Calculations on orthorhombic ordered K1.5Na0.5Te in Ibam with r2SCAN+rVV10 yield a field gradient Vzz (Na) of -0.38 ×10²¹ V/m², a field gradient's asymmetry (Na) of 0.81, a quadrupole coupling size (Na) of 0.964 MHz, a highest NQR line (Na) of 0.532 MHz, a field gradient Vzz (Te) of 6.28 ×10²¹ V/m² and a field gradient's asymmetry (Te) of 0.62.